{"compound": "TaCuCo4", "space_group": "F-43m", "method": "r2SCAN", "volume per atom [Å3/atom]": 12}
{"compound": "tetragonal CrCo5", "space_group": "P4/mmm", "method": "AM05", "net magnetic moment μ [μB/atom]": 1.2}
{"compound": "trigonal VTiS3Se", "space_group": "P3m1", "method": "r²SCAN+D3(BJ)", "net magnetic moment μ [μB/atom]": 0.2}
{"compound": "orthorhombic LuNbGe4", "space_group": "Amm2", "method": "r2SCAN", "formation energy per atom [eV per atom]": -0.4}
{"compound": "rhombohedral Mg4GeSn", "space_group": "R-3m", "method": "HSE06", "remark": "doubtful: it includes the strain energy of another functional's geometry", "formation energy per atom [eV per atom]": -0.3}
{"compound": "tetragonal SrLa2ZnO5", "space_group": "I4/mcm", "method": "PBEsol", "mean electronic dielectric constant ε∞": 4.781, "n∞ (orientational average)": 2.187, "linear birefringence (e-ray index minus o-ray index)": -0.053}
{"compound": "cubic RuNi3Si8", "space_group": "Pm-3m", "method": "MACE-MPA-0 (machine-learned potential)", "lowest zone-centre optic mode frequency (negative when imaginary) [cm⁻¹]": 109.3}
{"compound": "Mg3HfTi2N6", "space_group": "C2/m", "method": "PET-OMat-S (machine-learned potential)", "formation energy per atom [eV per atom]": -1.4}
{"compound": "hexagonal CaLa3", "space_group": "P-6m2", "method": "r2SCAN", "formation energy per atom [eV per atom]": 0.0}
{"compound": "tetragonal NaAuZn2Sn", "space_group": "I4mm", "method": "HISS", "volume per atom [Å3/atom]": 21}
{"compound": "tetragonal Ta2WMo2", "space_group": "I4mm", "method": "PBEsol", "remark": "without LO-TO splitting", "maximum zone-center phonon frequency (no LO-TO splitting) [cm⁻¹]": 248}
{"compound": "YCu3P", "space_group": "P4mm", "method": "PBEsol", "formation energy per atom [eV per atom]": -0.5}